Calculated properties

r2SCAN+U gives La₂MnAlO₆ (Pmc2₁, No. 26) (remark: the magnetic order is undecided) a max. atomic moment of 3.44 μB, a spontaneous magnetization of 0.40 T, an abs(P(EF)) of 100 % and an energy gain of the FM state over the most stable alternative spin configuration of 0.0 meV per magnetic atom.
r2SCAN+U gives FeGeO₃(OH) (Pm, No. 6) a max. atomic moment of 3.95 μB, a spontaneous magnetization of 0.00 T and an energy gain of the FM state over the most stable alternative spin configuration of -25 meV per magnetic atom.
r2SCAN meta-GGA predicts that HfTiCo₄Si₂ (P4/mmm, No. 123) has a max. atomic moment of 1.18 μB, a spontaneous magnetization of 0.47 T, an abs(P(EF)) of 100 % and an energy gain of the FM state over the most stable alternative spin configuration of 69 meV per magnetic atom.
r2SCAN meta-GGA gives RbGdPdO₃ (C2/m, No. 12) a max. atomic moment of 6.85 μB, a spontaneous magnetization of 0.00 T and an energy gain of the FM state over the most stable alternative spin configuration of -2 meV per magnetic atom.
r2SCAN+rVV10 gives perovskite potassium nickel trifluoride a max. atomic moment of 1.68 μB, a spontaneous magnetization of 0.00 T and an energy gain of the FM state over the most stable alternative spin configuration of -120 meV per magnetic atom. In the lab, it shows an ordered moment of 2.2 μB (cubic, for Ni, 4.2 K).
GGA-PBE gives cobalt dichloride (P4₂/mnm, No. 136) a max. atomic moment of 2.40 μB, a spontaneous magnetization of 0.00 T and an energy gain of the FM state over the most stable alternative spin configuration of -60 meV per magnetic atom. When CoCl2 (rhombohedral, R-3m) is measured, the ordered moment is 3.1 μB (for Co, neutron diffraction).
GGA-PBE gives La2MnGaO6 (P21/c) a max. atomic moment of 3.13 μB, a spontaneous magnetization of 0.00 T and an energy gain of the FM state over the most stable alternative spin configuration of -2 meV per magnetic atom.
r2SCAN meta-GGA predicts that FePd(CN)2 (R-3m) has a max. atomic moment of 3.23 μB, a spontaneous magnetization of 0.00 T, an abs(P(EF)) of 0.0 % and an energy gain of the FM state over the most stable alternative spin configuration of -11.9 meV per magnetic atom.